Calculated properties

crystal; system; method; remark; log10(k/s⁻¹) for barrier crossing from the adsorbed state at 25 °C; log10(k/s⁻¹) for barrier crossing from the adsorbed state at 250 °C
Ge(100)(2×1) with two H atoms per dimer (one on each Ge); "etch step (*Ge)2Ge(OH)2 + H2O(g) + H2O(g) → (*Ge)Ge(OH)3 + *GeH + H2O(g) (H2O breaking the Ge-Ge back bond, with a second H2O as the proton's relay; once the site has reacted with 1 H2O), 1.28 nm² slab model"; transition-state theory on RPBE//r2SCAN+rVV10; r2SCAN+rVV10 missed its lab check on barriers; -25.3; -9.4
a-SiO2 slab with a trimethylsilyloxy surface density of 2.1/nm² and a surface OH density of 2.1/nm²; etch step (*O)3Si(OH) + HF(g) + NH3(g) → (*O)3SiF + H2O(g) + NH3(g) (HF replacing OH, with NH3 as the proton's relay), Si site with initial Si-O bond lengths of 1.60, 1.61, 1.62 and 1.65 Å, cleavage of the 1.62 Å bond, 1.45 nm² surface cell; transition-state theory on RPBE//r2SCAN+rVV10; "r2SCAN+rVV10 missed its lab check on barriers; a proton is already shared or passed in the adsorbed state; one patch of a glass that a learned potential made; one site of one small amorphous model"; -5.2; 2.5